Computed values

Within DFT (PBEsol), AuAg3Sn4 (P2/m) is found to have a formation energy of -0.07 eV/atom. Within DFT (PBEsol), Ba2SnTiO6 (P4/mmm) is found to have a formation energy of -2.77 eV/atom. Within MACE-MPA-0 (machine-learned potential), ordered SiZr0.5Ti0.5O4 (Pmm2) is found to have a formation energy of -2.75 eV/atom. Within PET-MAD-S 1.6 (machine-learned potential), VWC2 (P-6m2) is found to have a formation energy of -0.26 eV/atom.